First-principles data

transition-state theory on rev-vdW-DF2//r2SCAN+rVV10 predicts that MoCl5 adsorbed on a full inhibitor layer of methanesulfonic acid (bound by MeSO3H + OH* → CH3SO3* + H2O; 3.4 per nm²), less one molecule per cell, on OH-terminated amorphous SiO2 (4.1 OH nm⁻²) (1.45 nm² supercell, gas pressure 10 Pa) (remark: not checked against measurements; one patch of a glass that a learned potential made; the slab has a lower form; with estimated vibrations) has a log10(equilibrium coverage) of the molecularly adsorbed species at 400 °C, as a fraction of sites and with reactions neglected of -8.3.

transition-state theory on optB88-vdW//r2SCAN+rVV10 gives (2,4-dimethylpentadienyl)(ethylcyclopentadienyl)ruthenium adsorbed on a full inhibitor layer of butanal (bound by butanal → C4H7O* + ½ H2; 5.6 per nm²) on bare (100) face of TiN (1.78 nm² supercell, gas pressure 10 Pa) (remark: not checked against measurements; with estimated vibrations) a log10(equilibrium coverage) of the molecularly adsorbed species at 250 °C, as a fraction of sites and with reactions neglected of -7.6.

transition-state theory on rev-vdW-DF2//r2SCAN+rVV10 gives MoF6 adsorbed on a full inhibitor layer of butylphosphonic acid (bound by BuPO3H2 + OH* → PC4H10O3* + H2O; 5.4 per nm²), less one molecule per cell, on OH-terminated amorphous Al2O3 (7.2 OH nm⁻²) (1.11 nm² supercell, gas pressure 10 Pa) (remark: not checked against measurements; one patch of a glass that a learned potential made; the reference layer relaxed to a lower form; the slab has a lower form; with estimated vibrations) a log10(equilibrium coverage) of the molecularly adsorbed species at 400 °C, as a fraction of sites and with reactions neglected of -7.4.

transition-state theory on rev-vdW-DF2//r2SCAN+rVV10 predicts that (cyclopentadienyl)tris(dimethylamido)hafnium adsorbed on a full inhibitor layer of iodoethane (bound by EtI → C2H5* + I*; 2.7 per nm²) on clean copper (111) surface (1.48 nm² supercell, gas pressure 10 Pa) (remark: not checked against measurements; with estimated vibrations) has a log10(equilibrium coverage) of the molecularly adsorbed species at 250 °C, as a fraction of sites and with reactions neglected of -9.4.

transition-state theory on ωB97M-V//r2SCAN+rVV10 predicts that MoO2Cl2 adsorbed on a full inhibitor layer of benzenethiol (bound by PhSH + NH2* → C6H5S* + NH3; 3.4 per nm²) on non-crystalline Si3N4 with 4.3 surface NH2 and 4.3 surface NH per square nanometer (1.16 nm² supercell, gas pressure 10 Pa) (remark: not checked against measurements; one patch of a glass that a learned potential made; the slab has a lower form; with estimated vibrations) has a log10(equilibrium coverage) of the molecularly adsorbed species at 400 °C, as a fraction of sites and with reactions neglected of -8.5.

transition-state theory on r2SCAN+rVV10 predicts that trimethylgallium adsorbed on a full inhibitor layer of (dimethylamino)trimethylsilane (bound by SiMe3(NMe2) → SiC5H14N* + ½ H2; 2.0 per nm²) on clean molybdenum (110) surface (1.54 nm² supercell, gas pressure 10 Pa) (remark: not checked against measurements; it binds more strongly between the inhibitors; rates may be too high at low temperature; with estimated vibrations) has a log10(equilibrium coverage) of the molecularly adsorbed species at 250 °C, as a fraction of sites and with reactions neglected of -8.5.

transition-state theory on rev-vdW-DF2//r2SCAN+rVV10 gives bis(ethylcyclopentadienyl)ruthenium adsorbed on a full inhibitor layer of trimethoxy(propyl)silane (bound by Si(nPr)(OMe)3 → SiC5H13O2* + CH2O* + ½ H2; 2.0 per nm²), less one molecule per cell, on bare W(110) (1.48 nm² cell, gas at 10 Pa) (remark: not checked against measurements; the reference layer relaxed to a lower form; with estimated vibrations) a log10(equilibrium coverage) of the molecularly adsorbed species at 250 °C, as a fraction of sites and with reactions neglected of 0.0.

transition-state theory on r2SCAN+rVV10 gives (cyclopentadienyl)trimethoxohafnium adsorbed on amorphous MoO3 surface bearing 4.1 OH groups per square nanometer, a model of the native oxide on Mo metal (1.46 nm² supercell, gas pressure 10 Pa) (remark: not checked against measurements; includes a rearrangement of the surface; one patch of a glass that a learned potential made) a log10(equilibrium coverage) of the molecularly adsorbed species at 250 °C, as a fraction of sites and with reactions neglected of -0.2.

transition-state theory on rev-vdW-DF2//r2SCAN+rVV10 gives tetrakis(dimethylamido)hafnium adsorbed on a full inhibitor layer of methanesulfonic acid (bound by MeSO3H → CH3SO3* + ½ H2; 5.7 per nm²) on clean ruthenium (0001) surface (1.57 nm² supercell, gas pressure 10 Pa) (remark: not checked against measurements; with estimated vibrations) a log10(equilibrium coverage) of the molecularly adsorbed species at 250 °C, as a fraction of sites and with reactions neglected of -10.5.

transition-state theory on rev-vdW-DF2//r2SCAN+rVV10 predicts that MoCl5 adsorbed on a full inhibitor layer of acetic acid (bound by AcOH + OH* → C2H3O2* + H2O; 4.1 per nm²) on OH-terminated amorphous TiO2 (4.1 OH nm⁻²) (1.46 nm² supercell, gas pressure 10 Pa) (remark: not checked against measurements; one patch of a glass that a learned potential made; with estimated vibrations) has a log10(equilibrium coverage) of the molecularly adsorbed species at 400 °C, as a fraction of sites and with reactions neglected of -7.9.

transition-state theory on optB88-vdW//r2SCAN+rVV10 predicts that HfCl4 adsorbed on a full inhibitor layer of butanethiol (bound by BuSH + OH* → C4H9S* + H2O; 5.2 per nm²) on amorphous InGaZnO4 with 6.9 OH per nm² (1.16 nm² cell, gas at 10 Pa) (remark: not checked against measurements; one patch of a glass that a learned potential made; the slab has a lower form; with estimated vibrations) has a log10(equilibrium coverage) of the molecularly adsorbed species at 250 °C, as a fraction of sites and with reactions neglected of -10.1.

transition-state theory on optB88-vdW//r2SCAN+rVV10 gives bis(cyclopentadienyl)dimethylhafnium adsorbed on a full inhibitor layer of aniline (bound by aniline + OH* → C6H6N* + H2O; 4.2 per nm²) on OH-terminated amorphous HfO2 (6.7 OH nm⁻²) (1.19 nm² supercell, gas pressure 10 Pa) (remark: not checked against measurements; one patch of a glass that a learned potential made; with estimated vibrations) a log10(equilibrium coverage) of the molecularly adsorbed species at 250 °C, as a fraction of sites and with reactions neglected of -6.6.